{"formula": "GaN", "case": "Na on the Ga site, charge -1, spin 1/2, about Cs symmetry, nucleus: Ga with 4 N at 1.87 to 1.98 Å, 3.96 Å from the atom with the most spin, mean of 2 alike", "xc": "DD-PBE0 on HSE06 geometries", "remark": "the isotropic part lacks core polarization", "A_iso(⁶⁹Ga) [MHz]": -5.70, "⁶⁹Ga anisotropic hyperfine parameter b (A∥ = a + 2b) [MHz]": 0.25}